{"formula": "Bi2CN2O2", "sg": "P-3m1", "case": "(10-10)-plane biaxial strain: +2.4%, cell clamped out of plane", "xc": "r²SCAN", "energy difference ΔE with respect to the unstrained lattice [meV/atom]": 12.18, "average in-plane stress (σ_xx + σ_yy)/2 (tensile > 0) [GPa]": 5.311}
{"formula": "Sr4ZnCdSi4O2S12", "sg": "P-4", "case": "+2% uniaxial strain along [100]", "xc": "GGA-PBEsol", "energy difference ΔE with respect to the unstrained lattice [meV/atom]": 1.703, "uniaxial normal stress (compression negative) [GPa]": 1.229}
{"formula": "CaSb", "sg": "P63/mmc", "case": "(0001)-plane biaxial strain: +4.5%, cell clamped out of plane", "xc": "GGA-PBEsol", "remark": "doubtful: the k-mesh, or the interpolation on it, may be too coarse", "energy difference ΔE with respect to the unstrained lattice [meV/atom]": 35.37, "average in-plane stress (σ_xx + σ_yy)/2 (tensile > 0) [GPa]": 3.634}
{"formula": "Ta3Ba4NaO12", "sg": "Im-3m", "case": "+4.5% shear, axes [110] and [001]", "xc": "GGA-PBEsol", "energy difference ΔE with respect to the unstrained lattice [meV/atom]": 6.896, "τ [GPa]": 3.518}
{"formula": "ZnAu5", "sg": "P-62m", "case": "uniaxially strained by -0.5% along [0001]", "xc": "PET-OMat-S (machine-learned potential)", "energy difference ΔE with respect to the unstrained lattice [meV/atom]": 0.123, "uniaxial normal stress (compression negative) [GPa]": -0.452}
{"formula": "HfO2", "sg": "Pbcn", "case": "uniaxially strained by +0.75% along [001]", "xc": "GGA-PBEsol", "energy difference ΔE with respect to the unstrained lattice [meV/atom]": 0.385, "uniaxial normal stress (compression negative) [GPa]": 1.590}
{"formula": "Ti3Te4", "sg": "R-3", "case": "(0001) biaxial strain, ε = +1%", "xc": "HISS+SOC", "energy difference ΔE with respect to the unstrained lattice [meV/atom]": 0.791, "average in-plane stress (σ_xx + σ_yy)/2 (tensile > 0) [GPa]": 0.473}
{"formula": "ordered Hf0.5Zr0.5I2Cl", "sg": "C2", "case": "(001) biaxial strain, ε = -1%", "xc": "optB88-vdW", "energy difference ΔE with respect to the unstrained lattice [meV/atom]": 0.815, "average in-plane stress (σ_xx + σ_yy)/2 (tensile > 0) [GPa]": -0.434}
{"formula": "CoRuMo", "sg": "Amm2", "case": "(001) biaxial strain, ε = +0.5%", "xc": "MACE-MPA-0 (machine-learned potential)", "energy difference ΔE with respect to the unstrained lattice [meV/atom]": 0.929, "average in-plane stress (σ_xx + σ_yy)/2 (tensile > 0) [GPa]": 2.201}
{"formula": "AlAgS2", "sg": "Pna21", "case": "uniaxially strained by +1.5% along [001]", "xc": "r²SCAN", "energy difference ΔE with respect to the unstrained lattice [meV/atom]": 1.266, "uniaxial normal stress (compression negative) [GPa]": 1.285}
{"formula": "pyrochlore Bi2Sn2O7", "sg": "Fd-3m", "case": "+2% biaxial strain in the (110) plane, other dimensions held", "xc": "r²SCAN", "energy difference ΔE with respect to the unstrained lattice [meV/atom]": 12.19, "average in-plane stress (σ_xx + σ_yy)/2 (tensile > 0) [GPa]": 7.282}
{"formula": "A15 AuV3", "case": "uniaxially strained by -1% along [110]", "xc": "CHGNet 0.3.0 (machine-learned potential)", "energy difference ΔE with respect to the unstrained lattice [meV/atom]": 0.196, "uniaxial normal stress (compression negative) [GPa]": -0.580}
{"formula": "COSe", "sg": "R3m", "case": "(10-10)-plane biaxial strain: +4.5%, cell clamped out of plane", "xc": "SevenNet-l3i5+D3(BJ) (machine-learned potential)", "energy difference ΔE with respect to the unstrained lattice [meV/atom]": 2.810, "average in-plane stress (σ_xx + σ_yy)/2 (tensile > 0) [GPa]": 0.249}
{"formula": "ordered GaAs0.4Sb0.6", "sg": "I-4m2", "case": "uniaxially strained by +0.8% along [110]", "xc": "GGA-PBEsol", "energy difference ΔE with respect to the unstrained lattice [meV/atom]": 0.293, "uniaxial normal stress (compression negative) [GPa]": 0.515}
{"formula": "Cu2NiBa", "sg": "R3m", "case": "(0001) biaxial strain, ε = +1%", "xc": "MACE-MPA-0 (machine-learned potential)", "energy difference ΔE with respect to the unstrained lattice [meV/atom]": 2.116, "average in-plane stress (σ_xx + σ_yy)/2 (tensile > 0) [GPa]": 1.535}
{"formula": "Li3N", "sg": "P6/mmm", "case": "-2% biaxial strain in the (0001) plane", "xc": "LDA", "energy difference ΔE with respect to the unstrained lattice [meV/atom]": 4.922, "average in-plane stress (σ_xx + σ_yy)/2 (tensile > 0) [GPa]": -3.879}
{"formula": "In2Ga3N5", "sg": "R3m", "case": "+1% uniaxial strain along [11-20]", "xc": "GGA-PBEsol", "energy difference ΔE with respect to the unstrained lattice [meV/atom]": 0.831, "uniaxial normal stress (compression negative) [GPa]": 1.977}
{"formula": "TiPbAs2O8", "sg": "C2/m", "case": "(010) biaxial strain, ε = +4.5%", "xc": "GGA-PBEsol", "energy difference ΔE with respect to the unstrained lattice [meV/atom]": 14.66, "average in-plane stress (σ_xx + σ_yy)/2 (tensile > 0) [GPa]": 3.834}
{"formula": "Ti3Sr2BaO9", "sg": "P-3m1", "case": "uniaxially strained by +0.8% along [11-20]", "xc": "rigid-ion Morse (force field)", "energy difference ΔE with respect to the unstrained lattice [meV/atom]": 0.591, "uniaxial normal stress (compression negative) [GPa]": 1.932}
{"formula": "Ag5F4I", "sg": "I4/m", "case": "(001) biaxial strain, ε = +1.5%", "xc": "r²SCAN", "energy difference ΔE with respect to the unstrained lattice [meV/atom]": 2.516, "average in-plane stress (σ_xx + σ_yy)/2 (tensile > 0) [GPa]": 1.767}
{"formula": "ScHSSe", "sg": "Cmc21", "case": "(010) biaxial strain, ε = +3%", "xc": "PET-MAD-S 1.6+D3(BJ) (machine-learned potential)", "energy difference ΔE with respect to the unstrained lattice [meV/atom]": 12.30, "average in-plane stress (σ_xx + σ_yy)/2 (tensile > 0) [GPa]": 2.941}
{"formula": "Al2Ru", "sg": "I4/mmm", "case": "uniaxially strained by +2% along [110]", "xc": "WC", "energy difference ΔE with respect to the unstrained lattice [meV/atom]": 5.120, "uniaxial normal stress (compression negative) [GPa]": 5.852}
{"formula": "UCsO3Br", "sg": "P21/m", "case": "uniaxially strained by +1% along [010]", "xc": "r²SCAN", "energy difference ΔE with respect to the unstrained lattice [meV/atom]": 0.589, "uniaxial normal stress (compression negative) [GPa]": 0.777}
{"formula": "ordered In0.25Al0.75N", "sg": "Pm", "case": "(001) biaxial strain, ε = +2%", "xc": "r²SCAN", "energy difference ΔE with respect to the unstrained lattice [meV/atom]": 10.32, "average in-plane stress (σ_xx + σ_yy)/2 (tensile > 0) [GPa]": 7.091}